Computed values

CoRh [Imma] by MACE-MPA-0 (machine-learned potential) → ΔE_f 0.07 eV/atom